{"compound": "HfMoSe2Te2", "space_group": "P-3m1", "system": "on the lattice of HfZrSe2Te2", "method": "rVV10", "lowest ω_opt(Γ) (< 0 if imaginary) [cm⁻¹]": 18.94}
{"compound": "Ti₂HfScC₄", "space_group": "P2/m", "method": "WC", "remark": "doubtful: it includes the strain energy of another functional's geometry", "ΔH_f [eV atom⁻¹]": -0.8}
{"compound": "Cu₂HfLa", "space_group": "P4/mmm", "method": "HSE06 hybrid DFT", "remark": "without LO-TO splitting", "highest Γ-point phonon frequency [cm⁻¹]": 157}
{"compound": "MnCaF₆", "space_group": "R3̄", "system": "-3% uniaxial strain along [0001]", "method": "DFT (PBEsol)", "largest local magnetic moment (spin contribution) [Bohr magnetons]": 2.477, "E_strain [meV per atom]": 1.180, "uniaxial stress (tension positive) [GPa]": -0.741}
{"compound": "Zn₂TaTi", "space_group": "P4/mmm", "method": "HSE06 hybrid DFT", "ΔH_f [eV atom⁻¹]": -0.1}
{"compound": "CuIrHf", "space_group": "Cmcm", "system": "-0.8% biaxial strain in the (010) plane", "method": "HSE06 hybrid DFT", "electronic density of states near the Fermi level (within about 0.2 eV) [states/eV per atom]": 0.457, "E_strain [meV per atom]": 1.787, "average in-plane stress (tensile positive) [GPa]": -2.256}
{"compound": "FrCsAt2", "space_group": "P4/mmm", "method": "optB86b-vdW", "electron band mass [m₀]": 0.21}
{"compound": "Ta2CSeTe", "space_group": "Cm", "method": "HSE06+D3(BJ)", "calculated band gap [eV]": 0.0}